DFT results

rhombohedral manganese carbodiimide (MnCN2) (R-3m, #166) / PBEsol, on the structure from r²SCAN / PBEsol high-frequency dielectric constant 7.53